Calculated properties

According to r²SCAN, YbPd₂Al₃ (P6/mmm, hexagonal) has a distance between the nearest palladium and aluminum atoms of 2.56 Å and a distance between the nearest ytterbium and palladium atoms of 2.96 Å.